Simulation summary

A (110) slab of CoNi₂Sn₄ [C2/m] (film 7.6 angstroms in thickness) was studied in r2SCAN+rVV10, where its density of states within about 0.2 eV of the Fermi level equals 0.718 states/eV per atom.
In the lab, Mn3Si (D0_3, Fm-3m) shows an ordered moment of 1.72 μB (for Mn, 4.2 K, C site). Mn₃Si [R3̄m] was studied in DFT (LDA), where its density of states within about 0.4 eV of the Fermi level equals 1.296 states/eV per atom, its spin polarisation near the Fermi level equals 44.99 % and its largest spin moment on one atom equals 1.583 μB.
Within hybrid DFT (HSE06), the (001) surface of ZrCuGe [Pnma] (11.0 Å film) is found to have a work function of 3.29 eV.
The (110) surface of AgSn4Se5 [I4/m] (13.0 Å film) was studied in MACE-MPA-0 (machine-learned potential), where its surface energy equals 0.20 J/m2.